Calculated properties

crystal & symmetry & system & functional & remark & result & measured \\
\hline
corundum-type In₂O₃ & - & (0001) slab, thickness t = 9.8 Å & RPBE & - & valence band maximum below the vacuum level 6.4 eV & In2O3 (Ia-3): ionisation energy 8.15 eV \\
monoclinic PtSnTe₄ & P2/m & neutral tin antisite on the platinum site (Sn(Pt)), 24 atoms/cell & r²SCAN+rVV10 & - & DOS near E_F (about ±0.4 eV) 0.392 states/eV per atom & - \\
rhombohedral MoS₂ & - & isolated sheet, 2L & HSE06@PBE & doubtful & conduction band minimum below the vacuum level 3.8 eV & MoS2 (P63/mmc): electron affinity 4 eV \\
rhombohedral NbTa₂TiC₄ & R3m & (11-20) slab, thickness t = 7.9 Å & DFT-PBE & - & DOS near E_F (about ±0.2 eV) 0.363 states/eV per atom & - \\